{"compound": "rhombohedral Ca₄Zn₂Al", "space_group": "R3̄m", "method": "r2SCAN+SOC", "density of states within about 0.2 eV of the Fermi energy [states/eV per atom]": 0.711}